We ran DFT-LDA on ZrNiAuAl (P-3m1) and found that its density of electronic states g(E) within roughly 0.2 eV on either side of the Fermi level is 0.499 states/eV per atom.

When CuRuYLa (F-43m, cubic) is calculated with vdW-DF3-opt1, the density of electronic states g(E) within roughly 0.2 eV on either side of the Fermi level is 0.682 states/eV per atom and the average v_F is 4.565 10⁵ m/s.

When the (100) surface of In3Rh2La2 (C2/m, monoclinic) (4.7 Å thin film) is calculated with GGA-PBEsol, the density of electronic states g(E) within roughly 0.2 eV on either side of the Fermi level is 0.819 states/eV per atom.

We ran BLYP on a (100) film of MgHfBi (about 11 Å thick ({110} on the underlying tetragonal axes), with Hg for the outermost Mg) and found that its density of electronic states g(E) within roughly 0.2 eV on either side of the Fermi level is 0.397 states/eV per atom.